transition-state theory on optB88-vdW//r2SCAN+rVV10 predicts that the reaction O-[C4H12NSi]* + MoO2Br2 → O-MoOBr2(O[C4H12NSi])* at a full inhibitor layer of bis(dimethylamino)dimethylsilane (bound by SiMe2(NMe2)2 + H* → SiC4H12N* + C2H7N; 2.1 per nm²), less one molecule per cell, on amorphous SiO2 with 4.1 OH per nm² (1.45 nm² cell, gas at 10 Pa) (remark: not checked against measurements; an unconfirmed saddle; one patch of a glass that a learned potential made; the product can fall back, so it assumes a further step that takes 1 s; the reference layer relaxed to a lower form; the slab has a lower form; with estimated vibrations) has a log10 of the site-normalized net reaction rate in s⁻¹ at 250 °C, with competing channels neglected of -9.5, a log10 of the site-normalized net reaction rate in s⁻¹ at 400 °C, with competing channels neglected of -9.1 and a log10 of the site-normalized net reaction rate in s⁻¹ at 550 °C, with competing channels neglected of -10.0.
transition-state theory on rev-vdW-DF2//r2SCAN+rVV10 predicts that the reaction OctPO3H2 → C8H18O3P* + H* (by O-H scission; OctPO3H2 = octylphosphonic acid) on amorphous Al2O3 with 7.2 OH per nm² (2.22 nm² cell, gas at 10 Pa) (remark: this method missed its lab check on sticking probabilities; includes a surface proton's move; one patch of a glass that a learned potential made; other bonds change too; the product can fall back, so it assumes a further step that takes 1 s; the slab has a lower form) has a log10 of the site-normalized net reaction rate in s⁻¹ at 150 °C, with competing channels neglected of -2.0, a log10 of the site-normalized net reaction rate in s⁻¹ at 250 °C, with competing channels neglected of -1.5, a log10 of the site-normalized net reaction rate in s⁻¹ at 350 °C, with competing channels neglected of -1.1 and a log10 of the site-normalized net reaction rate in s⁻¹ at 450 °C, with competing channels neglected of -1.3.
transition-state theory on r2SCAN+rVV10 predicts that the reaction HfCp(NMe2)3 → Hf(C5H5)(NMe2)2* + NMe2* (opening one of the surface's Si-N bonds; HfCp(NMe2)3 = (cyclopentadienyl)tris(dimethylamido)hafnium) on amorphous Si3N4 functionalized with fluorine at 4.3 atoms/nm² and NH at 4.3 groups/nm² (1.16 nm² cell, gas at 10 Pa) (remark: this method missed its lab check on sticking probabilities; a higher saddle may lie on the way; crowded by its periodic images; its edge-sharing tetrahedra may be unusually reactive; one patch of a glass that a learned potential made; the adsorbed molecule has a nearly broken bond; the product can fall back, so it assumes a further step that takes 1 s; the saddle covers only part of the step; the slab has a lower form; with estimated vibrations) has a log10 of the site-normalized net reaction rate in s⁻¹ at 150 °C, with competing channels neglected of -6.9, a log10 of the site-normalized net reaction rate in s⁻¹ at 250 °C, with competing channels neglected of -9.2, a log10 of the site-normalized net reaction rate in s⁻¹ at 350 °C, with competing channels neglected of -10.8 and a log10 of the site-normalized net reaction rate in s⁻¹ at 450 °C, with competing channels neglected of -11.9.
transition-state theory on rev-vdW-DF2//r2SCAN+rVV10 gives the reaction MoCl5 → MoCl4* + Cl* on amorphous HfO2 with 6.7 OH/nm² (1.19 nm² cell, gas at 10 Pa) (remark: this method missed its lab check on sticking probabilities; includes a rearrangement of the surface; one patch of a glass that a learned potential made; other bonds change too) a log10 of the site-normalized net reaction rate in s⁻¹ at 150 °C, with competing channels neglected of 4.2, a log10 of the site-normalized net reaction rate in s⁻¹ at 250 °C, with competing channels neglected of 4.1, a log10 of the site-normalized net reaction rate in s⁻¹ at 350 °C, with competing channels neglected of 4.1 and a log10 of the site-normalized net reaction rate in s⁻¹ at 450 °C, with competing channels neglected of 3.9.
transition-state theory on optB88-vdW//r2SCAN+rVV10 gives the reaction [C6H4S]H* + RuO4 → [C6H4S]ORuO2(OH)* at a full inhibitor layer of benzenethiol (bound by PhSH → C6H5S* + ½ H2; 5.4 per nm²) on clean Cu(111) surface (1.48 nm² cell, gas at 10 Pa) (remark: not checked against measurements; the adsorbed precursor is ionized, so this holds only at about one per cell; with estimated vibrations) a log10 of the site-normalized net reaction rate in s⁻¹ at 150 °C, with competing channels neglected of -0.2, a log10 of the site-normalized net reaction rate in s⁻¹ at 250 °C, with competing channels neglected of -0.2 and a log10 of the site-normalized net reaction rate in s⁻¹ at 350 °C, with competing channels neglected of -0.9.
transition-state theory on optB88-vdW//r2SCAN+rVV10 predicts that the reaction Ru(EtCp)(dmpd) → C14H19Ru* + H* (by C-H scission; Ru(EtCp)(dmpd) = (2,4-dimethylpentadienyl)(ethylcyclopentadienyl)ruthenium) on clean W(110) surface (1.13 nm² cell, gas at 10 Pa) (remark: r2SCAN+rVV10 missed its lab check on sticking probabilities; crowded by its periodic images; from a constrained structure, not a true saddle; other bonds change too; the adsorbed molecule has a nearly broken bond; with estimated vibrations) has a log10 of the site-normalized net reaction rate in s⁻¹ at 150 °C, with competing channels neglected of -9.7, a log10 of the site-normalized net reaction rate in s⁻¹ at 250 °C, with competing channels neglected of -5.1, a log10 of the site-normalized net reaction rate in s⁻¹ at 350 °C, with competing channels neglected of -1.9 and a log10 of the site-normalized net reaction rate in s⁻¹ at 450 °C, with competing channels neglected of 0.4.
transition-state theory on optB88-vdW//r2SCAN+rVV10 predicts that the reaction HfCl4 → HfCl3* + Cl* at a full inhibitor layer of butanoic acid (bound by nPrCOOH → C4H7O2* + ½ H2; 6.3 per nm²) on clean Ru(0001) surface (1.57 nm² cell, gas at 10 Pa) (remark: not checked against measurements; from a constrained structure, not a true saddle; the final products' energy is unknown; the inhibitors move aside, over an unknown barrier; with estimated vibrations) has a log10 of the site-normalized net reaction rate in s⁻¹ at 150 °C, with competing channels neglected of -35.9, a log10 of the site-normalized net reaction rate in s⁻¹ at 250 °C, with competing channels neglected of -29.1 and a log10 of the site-normalized net reaction rate in s⁻¹ at 350 °C, with competing channels neglected of -24.5.
transition-state theory on optB88-vdW//r2SCAN+rVV10 gives the reaction O-H* + HfCl4 → O-HfCl3* + HCl at a full inhibitor layer of (dimethylamino)trimethylsilane (bound by SiMe3(NMe2) + H* → SiC3H9* + C2H7N; 2.7 per nm²), less one molecule per cell, on native oxide of molybdenum, modeled as amorphous MoO3 with 4.1 OH per nm² (1.46 nm² cell, gas at 10 Pa) (remark: not checked against measurements; a surface atom is drawn up, over an unknown barrier; an unconfirmed saddle; one patch of a glass that a learned potential made; with estimated vibrations) a log10 of the site-normalized net reaction rate in s⁻¹ at 150 °C, with competing channels neglected of 4.1, a log10 of the site-normalized net reaction rate in s⁻¹ at 250 °C, with competing channels neglected of 4.1 and a log10 of the site-normalized net reaction rate in s⁻¹ at 350 °C, with competing channels neglected of 4.0.
transition-state theory on r2SCAN+rVV10 predicts that the reaction [C2F3O2]* + MoCl5 → Cl* + [C2F3O2]MoCl4* at a full inhibitor layer of CF3COOH (bound by CF3COOH → C2O2F3* + ½ H2; 5.6 per nm²) on TiN(100) (clean surface) (1.78 nm² cell, gas at 10 Pa) (remark: not checked against measurements; from a constrained structure, not a true saddle; the final products' energy is unknown; with estimated vibrations) has a log10 of the site-normalized net reaction rate in s⁻¹ at 250 °C, with competing channels neglected of -35.0, a log10 of the site-normalized net reaction rate in s⁻¹ at 400 °C, with competing channels neglected of -27.7 and a log10 of the site-normalized net reaction rate in s⁻¹ at 550 °C, with competing channels neglected of -23.0.